Computed values

the reaction AlHBr* → AlH* + Br* on W(110) by optB88-vdW//rev-vdW-DF2 (remark: this method puts whole depositions too far uphill) -> reaction energy E_rxn, non-interacting separate adsorbates -0.09 eV
5-fold site of α-AlF₃(011̄2), ligand transfer F* + BBr3 → Br* + BFBr2, which hands Br to a top Al atom (originally bonded to 5 F), A = 1.92 nm² per surface cell by ωB97M-V//r2SCAN+rVV10 (remark: not checked against measurements; the ligand ends on another atom) -> E_rxn, isolated reactants to isolated products -0.38 eV, E_des(product) 1.01 eV
*RhCl(PF₃)₂ + *AlH₃ → *Rh(PF₃)₂ + *AlH₃Cl on the mixed Al/Rh-terminated RhAl(110) surface by optB88-vdW//rev-vdW-DF2 (remark: this method puts whole depositions too far uphill) -> reaction energy E_rxn, non-interacting separate adsorbates -1.14 eV
a-SiCN:H (21 at.% H, Si₄₆N₃₂C₂₆H₂₈), reaction Si-H + H2O → Si-OH + H2 of one molecule with one Si-H bond, min. found across such bonds by rev-vdW-DF2 on r2SCAN+rVV10 geometries (remark: the same calculation in r2SCAN+rVV10 missed its lab check on reaction energies; the glass is a bond-switching model; this glass's gap and easiest reactions may be those of defects) -> E_products − E_reactants (free molecule and empty glass as reactants, byproduct removed to the gas phase) -1.28 eV
reaction Ir(Me-amd)* → Ir* + Me-amd* on Ir(111), Me-amd: N,N'-dimethylacetamidinate by optB88-vdW//rev-vdW-DF2 (remark: this method puts whole depositions too far uphill) -> reaction energy E_rxn, non-interacting separate adsorbates 0.27 eV
W native oxide, modeled as a-WO₃ with 4.1 OH/nm², reaction [C2H3O2]* + HfCl4 → Cl* + [C2H3O2]HfCl3 at a full inhibitor layer of acetic acid (bound by AcOH + OH* → C2H3O2* + H2O; 3.4 per nm²), less one molecule per cell,, slab cell with a surface area of 1.46 nm² by optB88-vdW//r2SCAN+rVV10 (remark: not checked against measurements; in the adsorbed product the ligand only bridges to the surface; one patch of a glass that a learned potential made) -> energy change of reaction from isolated reactants to adsorbed products -0.36 eV
step in which adsorbed Co(CH₂CHCH₂)(CO)₃ and adsorbed O react to give adsorbed Co(CH₂CHCH)(CO)₃ and adsorbed OH on Co(0001) by RPBE//rev-vdW-DF2 (remark: this method puts whole depositions too far uphill) -> reaction energy E_rxn, non-interacting separate adsorbates 0.02 eV
non-crystalline HfO₂ with 6.7 surface OH groups per square nanometer, reaction MoO2Cl2 → MoO2Cl* + Cl* at a full inhibitor layer of trimethoxy(propyl)silane (bound by Si(nPr)(OMe)3 + H* → SiC5H13O2* + CH4O; 2.5 per nm²), slab cell with a surface area of 1.19 nm² by optB88-vdW//r2SCAN+rVV10 (remark: not checked against measurements; in the adsorbed product the ligand only bridges to the surface; one patch of a glass that a learned potential made) -> energy change of reaction from isolated reactants to adsorbed products -1.11 eV
reaction Al(C2H5)2(Cp)* → Al(C2H5)(Cp)* + C2H5* on Al/Co-terminated CoAl(110) by RPBE//rev-vdW-DF2 (remark: this method puts whole depositions too far uphill) -> reaction energy E_rxn, non-interacting separate adsorbates -0.37 eV
CHCHCHCHCHCHCHCH* → CHCHCHCHCHCHCCH* + H* on Cu(111) by RPBE//rev-vdW-DF2 (remark: not checked against measurements) -> reaction energy E_rxn, non-interacting separate adsorbates 0.54 eV
PSG with a cation fraction P/(P + Si) of 1/9 (model Si₃₂P₄O₇₄), reaction P-O + HF → P-F + H-O of one molecule with one P-O bond, min. found across such bonds by rev-vdW-DF2 on r2SCAN+rVV10 geometries (remark: the same calculation in r2SCAN+rVV10 missed its lab check on reaction energies; the glass is a bond-switching model) -> energy of the product minus that of the free molecule plus the empty glass -0.51 eV
a-MoO₃ surface (4.1 OH nm⁻²) representing the native oxide of molybdenum, reaction MoCl5 → MoCl4* + Cl* at a full inhibitor layer of 3-hexyne (bound by hexyne + H* → C6H11*; 2.7 per nm²), less one molecule per cell,, slab cell with a surface area of 1.46 nm² by optB88-vdW//r2SCAN+rVV10 (remark: not checked against measurements; a product has no bond to the surface, and might desorb; one patch of a glass that a learned potential made) -> energy change of reaction from isolated reactants to adsorbed products -1.78 eV
H/O/TiN(111) with a full O layer on the next-layer N sites and an H:O ratio of 1:3, H sitting on O, reaction O-H* + MoOF4 → O-MoOF3* + HF, slab cell with a surface area of 0.93 nm² by RPBE//r2SCAN+rVV10 (remark: not checked against measurements) -> energy change of reaction from isolated reactants to adsorbed products 0.08 eV, ΔE, separated reactants → separated products 0.08 eV, energy of desorption of the volatile product 0.00 eV
dissociation of adsorbed CH₃C(O)CC(CH₃)O into CH₃CCC(CH₃)O* and O* on Al-terminated RuAl(100) by RPBE//rev-vdW-DF2 (remark: not checked against measurements) -> reaction energy E_rxn, non-interacting separate adsorbates 0.49 eV
dissociation of adsorbed SiCl₂CH₂CHCH₂ into SiClCH₂CHCH₂* and Cl* on Si-terminated CoSi₂(111) by RPBE//rev-vdW-DF2 (remark: not checked against measurements) -> reaction energy E_rxn, non-interacting separate adsorbates 0.19 eV
bare Ru(0001), reaction [C3H7O]* + HfCp(NMe2)3 → NMe2* + [C3H7O]Hf(C5H5)(NMe2)2 (HfCp(NMe2)3 = (cyclopentadienyl)tris(dimethylamido)hafnium) at a full inhibitor layer of isopropanol (bound by iPrOH → C3H7O* + ½ H2; 3.8 per nm²), 1.57 nm² cell by rev-vdW-DF2//r2SCAN+rVV10 (remark: not checked against measurements; the separated products may be too high) -> ΔE, separated reactants → separated products -0.13 eV
SiBr₂CH₃* → CH₃* + SiBr₂* on TiSi₂(021) (C49, Si-term., a < c < b) by RPBE//rev-vdW-DF2 (remark: not checked against measurements) -> reaction energy E_rxn, non-interacting separate adsorbates -0.21 eV
CO* -> C* + O* on Al-terminated Al₃Ta(110) by RPBE//rev-vdW-DF2 (remark: not checked against measurements) -> reaction energy E_rxn, non-interacting separate adsorbates -0.39 eV
the reaction (Cp)* → cyclo[CCHCHCHCH]* + H* on Ni/Si-terminated NiSi(111) precovered with 13.0 Si per nm², 1.16 nm² cell by r2SCAN+rVV10//rev-vdW-DF2 (remark: not checked against measurements) -> reaction energy E_rxn, non-interacting separate adsorbates 0.01 eV
H₂O* → OH* + H* on Mo(321) by RPBE//rev-vdW-DF2 (remark: not checked against measurements) -> reaction energy E_rxn, non-interacting separate adsorbates -1.67 eV
the reaction SiI2N(C(CH3)(NCH3))(CH3)* → SiIN(C(CH3)(NCH3))(CH3)* + I* on Ni-terminated δ-Ni2Si(100) (axes b < a < c) by r2SCAN+rVV10//rev-vdW-DF2 (remark: not checked against measurements; an adsorbate has partly split) -> reaction energy E_rxn, non-interacting separate adsorbates -1.14 eV
the reaction AlH3* → AlH2* + H* on Al/Ni-terminated NiAl(110) by RPBE//rev-vdW-DF2 (remark: this method puts whole depositions too far uphill) -> reaction energy E_rxn, non-interacting separate adsorbates -0.22 eV
F-Si(110) surface with each top Si atom singly terminated, etch step (*Si)(*SiF)SiF2 + H(g) → (*Si)SiHF2 + *SiF• (H• breaking the Si-Si chain bond; once the site has reacted with 1 F2), 1.25 nm² slab model by HSE06-D3(BJ)//r2SCAN+rVV10 (remark: not checked against measurements) -> product energy relative to the separated reactants -1.26 eV
H-Ge(111) surface with each top Ge atom singly terminated, etch step (*Ge)GeF3 + HF(g) → *GeH + GeF4(g) (HF breaking the last Ge-Ge back bond; once the site has reacted with 2 HF), 1.25 nm² slab model by HSE06-D3(BJ)//r2SCAN+rVV10 (remark: not checked against measurements; may include the relief of strain in an etched pit; other bonds change too; the product probably lies well above its usual form) -> E(separated products) − E(separated reactants) 1.41 eV
hydrogen loss from adsorbed HCN (HCN* → CN* + H*) on the Mo/Si-terminated (110) slab of tetragonal MoSi₂ by optB88-vdW//rev-vdW-DF2 (remark: not checked against measurements) -> reaction energy E_rxn, non-interacting separate adsorbates 0.98 eV
the reaction Al(N(CH3)2)I2* → Al(N(CH3)2)I* + I* on Al-terminated Al3Ti(110) by RPBE//rev-vdW-DF2 (remark: this method puts whole depositions too far uphill) -> reaction energy E_rxn, non-interacting separate adsorbates -0.14 eV
dissociation of adsorbed CH₂CHC into CHCHC* and H* on Si-terminated NiSi₂(111) by optB88-vdW//rev-vdW-DF2 (remark: not checked against measurements) -> reaction energy E_rxn, non-interacting separate adsorbates 0.08 eV
CHCHCCHCH* decomposition to CHCHC* + C₂H₂* on an Si-terminated PtSi(011) slab with axes labelled so that b < a < c by r2SCAN+rVV10//rev-vdW-DF2 (remark: not checked against measurements) -> reaction energy E_rxn, non-interacting separate adsorbates 1.41 eV
reaction Ru(acac)2(CO)2* → Ru(acac)(CO)2* + acac* on Ru/Si-terminated CsCl-type RuSi(110), acac: acetylacetonate by RPBE//rev-vdW-DF2 (remark: this method puts whole depositions too far uphill) -> reaction energy E_rxn, non-interacting separate adsorbates -0.94 eV
reaction Rh(Me-amd)* + H* → Rh* + HMe-amd* on Rh(111), HMe-amd: N,N'-dimethylacetamidine, Me-amd: N,N'-dimethylacetamidinate by rev-vdW-DF2 (remark: this method puts whole depositions too far uphill) -> reaction energy E_rxn, non-interacting separate adsorbates 0.08 eV
methylated amorphous SiO2 (a model of SiOCH), with 2.8 Si-CH3 and 1.4 OH per nm², reaction O-H* + Ru(EtCp)(dmpd) → O-Ru(EtCp)* + Hdmpd (Ru(EtCp)(dmpd) = (2,4-dimethylpentadienyl)(ethylcyclopentadienyl)ruthenium) at a full inhibitor layer of bis(dimethylamino)dimethylsilane (bound by SiMe2(NMe2)2 + H* → SiC4H12N* + C2H7N; 0.7 per nm²), 1.45 nm² cell by optB88-vdW//r2SCAN+rVV10 (remark: not checked against measurements; one patch of a glass that a learned potential made; the slab may have a lower form) -> energy change of reaction from isolated reactants to adsorbed products -0.22 eV, ΔE, separated reactants → separated products 1.59 eV
the reaction CH2CO* → CH2C* + O* on Pt(111) by RPBE//rev-vdW-DF2 (remark: not checked against measurements) -> reaction energy E_rxn, non-interacting separate adsorbates 1.06 eV